* Ag at the coincidence interface of Cu(111) with two sheets of 2H-MoS2, solute coverage 1 atom per 1.04 nm², 19:12 coincidence cell, 6.6° rotation, MoS2 strained -0.2% and -0.2%: r²SCAN+rVV10 (remark: not checked against measurements; an idealized interface, with no sites tried inside the MoS2) free-surface segregation energy from a substitutional site in bulk Cu (negative if bound) (solute on the Cu fracture surface) -0.59 eV
* Bi at the Σ11 (332)[1-10] symmetric tilt grain boundary of fcc Cu, one impurity atom per 1.20 nm²: r2SCAN (remark: not checked against measurements) free-surface segregation energy from a substitutional site in bulk Cu (negative if bound) (solute left where the cleavage finds it) -2.66 eV